α-cristobalite SiO$_2$(101) at a coverage of 4.9 NH$_2$ nm⁻², band of the antisymmetric N-H stretch of weakly hydrogen-bonded NH2 bonded to Si (2 modes per cell) at the reacting site after the step N-H* + HfCl4 → N-HfCl3* + HCl, supercell cross-section 1.6 nm²
functional: r2SCAN+rVV10
remark: one of several forms of this termination; the product may have lower forms
mean length of the stretching bonds: 1.012 Å
Cartesian force constant between the bond's two atoms (along the bond): 41.9 eV/Å²

pristine Mo(110), band of the antisymmetric Mo-N stretch of NH2 bonded to two Mo (one mode per cell) at the reacting site before the step NH2* → NH* + H* (earlier: NH2 is adsorbed alone), supercell cross-section 1.1 nm²
functional: rev-vdW-DF2
mean length of the stretching bonds: 2.175 Å